Simulation summary

clean amorphous HfO₂ after replacing O with 2 Cl at 7.5 nm⁻², recoil ejection of HfCl3 from the surface, kick along the outward normal to the group HfCl3 as a whole, which has 3 Hf-Cl bonds to the surface and whose Hf lies 1.39 Å below the highest atom, 1.19 nm² cell at 0 K, one trajectory after a recoil of 4.456 eV by r2SCAN molecular dynamics (remark: a learned potential made the glass) -> PE gain (t = 266.04 fs) 1.58 eV, PE gain (t = 317.03 fs) 1.80 eV, PE gain (t = 377.03 fs) 1.80 eV, PE gain (t = 437.03 fs) 1.98 eV, PE gain (t = 497.03 fs) 2.21 eV, PE gain (t = 560.03 fs) 2.30 eV